Simulation summary

With r2SCAN meta-GGA, we obtain for the H interstitial at the a-SiO₂/a-InGaZnO₄ interface, structural model 2 (0.4 Å from interface 2 in a-SiO₂, bonded to 1 O for q = +1 and to 1 Zn for q = -1) (remark: one site in one model; a metastable level in HSE06; the H stays a proton, with its electrons on the stack's own atoms; its depth differs with its charge; the same calculation in HSE06 missed its lab check) a trap energy E_T − E_V for the 0/-1 transition, with respect to the a-InGaZnO₄ valence band of 1.31 eV.